1. PtSi2C2Sn (010) [Imm2], slab thickness = 9.7 Å: CHGNet 0.3.0 (machine-learned potential) surface energy 1.2 J/m²
2. Pb2ZrTiO6 (010) [Amm2], slab thickness = 16.1 Å: MACE-MPA-0 (machine-learned potential) surface energy 0.6 J/m²
3. MoB [I41/amd], (110) surface, 4.4 Å film: PET-MAD-S 1.6 (machine-learned potential) surface energy 2.8 J/m²
4. AlCu (11-20) [P-6m2], slab thickness = 8.3 Å: PET-OMAD-S (machine-learned potential) surface energy 1.3 J/m²
5. CrTaO4 [Cmmm], (010) surface, 6.6 Å film: GGA-PBEsol surface energy 0.6 J/m²
6. high-temperature BaGeO3 (001), slab thickness = 19.3 Å: r²SCAN surface energy 0.4 J/m²
7. Sn4Ge3 [C2/m], (001) surface, 12.1 Å film: LDA (VWN) (remark: doubtful: it includes the strain energy of another functional's geometry) surface energy 0.4 J/m²
8. ordered Zr0.5Hf0.5O2 (010) [Pmmn], slab thickness = 7.1 Å: MACE-MPA-0 (machine-learned potential) surface energy 0.9 J/m²